Calculations on He_i at the 30° Shockley partial in C (space group Fd-3m) (Burgers vector 1/6⟨112⟩, line along ⟨110⟩, glide plane (111), core structure: glide set, with its core atoms paired along the line, one defect per 10.1 Å of line) with r²SCAN (remark: this method missed its lab check in Si) yield a defect–dislocation interaction energy, attraction counted as positive, Fermi energy 0.07 eV above the valence band edge of 3.46 eV and a defect–dislocation interaction energy, attraction counted as positive, Fermi energy 4.16 eV above the valence band edge of 3.46 eV.